{"formula": "BaSr2AlO4F", "sg": "I4/mcm", "case": "-2.4% biaxial strain in the (110) plane, other dimensions held", "xc": "r²SCAN", "CBM effective mass [m0]": 1.11}
{"formula": "Rb2SiH6", "sg": "Fm-3m", "xc": "GGA-PBEsol", "hole effective mass (harmonic mean over directions) [m0]": 1.227, "modulus of rigidity (Hill average) [GPa]": 10.98, "E_Hill [GPa]": 27.81, "C11 [GPa]": 33.51, "C12 [GPa]": 12.97}
{"formula": "MoCrIr6", "sg": "P4/mmm", "case": "-4.5% uniaxial strain along [100]", "xc": "MS-PBEl", "net magnetic moment μ [Bohr magnetons per atom]": 0.25}
{"formula": "B2 NiMn", "case": "-0.5% biaxial strain in the (001) plane", "xc": "DFT-LDA", "density of electronic states g(E) within roughly 0.2 eV on either side of the Fermi level [states/eV per atom]": 0.973, "average Fermi velocity [10⁵ m/s]": 2.983, "degree of spin polarisation around E_F [%]": -39.86, "maximum site-projected spin moment [μ_B]": 3.271, "magnetocrystalline anisotropy energy (positive for an easy axis) [meV atom⁻¹]": -0.013, "K_u [MJ/m³]": -0.183}